First-principles data

4H hexagonal BaSnO3, stress-free, space group P31c / r2SCAN+rVV10 (remark: not checked against measurements; the 4H hexagonal cell's phonons weren't tested) / mean Ba–X distance (X = bonded atom) 2.961 angstrom / effective CN of Ba atoms 11.1 / mean Sn–X distance (X = bonded atom) 2.062 angstrom / effective CN of Sn atoms 5.9